First-principles data

LaRu2GeAs (space group I4mm, #107)
functional: r2SCAN meta-GGA
phonon-limited resistivity at 300 K along the most conductive direction (r2SCAN): 15.15 μΩ·cm
maximum-to-minimum directional resistivity ratio from the r²SCAN functional: 3.01
r2SCAN electron-phonon resistivity at 77 K in the Ziman approximation: 4.61 μΩ·cm
r2SCAN relative temperature coefficient of the electron-phonon resistivity, d(ln ρ)/dT, at 300 K: 0.359 % per K
Drude relaxation time at 300 K: 11.8 fs
unscreened plasma frequency ω_p from the r²SCAN functional: 3.90 eV

D023 HfAl3
functional: r2SCAN meta-GGA
phonon-limited resistivity at 300 K along the most conductive direction (r2SCAN): 9.18 μΩ·cm
maximum-to-minimum directional resistivity ratio from the r²SCAN functional: 2.05
electron-phonon resistivity at 77 K in the Ziman approximation: 1.20 μΩ·cm
r2SCAN relative temperature coefficient of the electron-phonon resistivity, d(ln ρ)/dT, at 300 K: 0.393 % per K
electron transport lifetime τ_tr at 300 K (Drude model, r2SCAN): 20.2 fs
unscreened plasma frequency ω_p from the r²SCAN functional: 4.68 eV

TiVB2P (space group P3m1)
functional: r2SCAN meta-GGA
phonon-limited resistivity at 300 K along the most conductive direction (r2SCAN): 25.78 μΩ·cm
maximum-to-minimum directional resistivity ratio from the r²SCAN functional: 1.11
r2SCAN electron-phonon resistivity at 77 K in the Ziman approximation: 1.37 μΩ·cm
phonon-limited (1/ρ)(dρ/dT) at T = 300 K: 0.49 % per K
electron transport lifetime τ_tr at 300 K (Drude model, r2SCAN): 54.1 fs
unscreened plasma frequency ω_p from the r²SCAN functional: 1.84 eV

Ba2As (space group R-3m, #166)
functional: r2SCAN meta-GGA
phonon-limited resistivity at 300 K along the most conductive direction (r2SCAN): 15.84 μΩ·cm
maximum-to-minimum directional resistivity ratio from the r²SCAN functional: 8.7
r2SCAN electron-phonon resistivity at 77 K in the Ziman approximation: 4.83 μΩ·cm
r2SCAN relative temperature coefficient of the electron-phonon resistivity, d(ln ρ)/dT, at 300 K: 0.342 % per K
electron transport lifetime τ_tr at 300 K (Drude model, r2SCAN): 60.7 fs
unscreened plasma frequency ω_p from the r²SCAN functional: 1.89 eV